Calculated properties

## CoSi$_{2}$(111) (bare, Si-Co-Si termination), surface Co atom (bonded to 5 Si, and to O of the adsorbate; 0.5 Å below the adsorbate-free surface's top heavy atom) beside reacted O3 (split into 2 × O (on Si) and O (on Co and Si)), adsorption density 0.91 nm⁻²
PBEsol ΔSCF on r²SCAN+rVV10 geometries results
remark: its lab check passed, but had no case like this; its calibration, in a metal, may not carry over; other products may be lower
core-level Co 2p3/2 binding energy (from the Fermi level, calibrated to one measured line): 778.16 eV

## bare Co(0001), surface Co atom (bonded to 9 Co, and to C of the adsorbate; 0.2 Å above the adsorbate-free surface's top heavy atom; one of 2 alike) beside reacted W(CO)6 (split into C5O5W (on Co) and CO (on Co)), coverage 1.19 per nm²
RPBE ΔSCF on r²SCAN+rVV10 geometries results
remark: its lab check passed, but had no case like this; its calibration, in a metal, may not carry over; other products may be lower; about the mean of a spin-split line
core-level Co 2p3/2 binding energy (from the Fermi level, calibrated to one measured line): 778.09 eV